Calculated properties

Crystal & Symmetry & Case & Method & Remark & Electronic DOS in a window of about ±0.2 eV centered on the Fermi energy [states/eV per atom] \\
\hline
Al1 Au2 Zr1 & P4/mmm & same cell size and shape as Au2AgAl & PBEsol+SOC & doubtful & 0.639 \\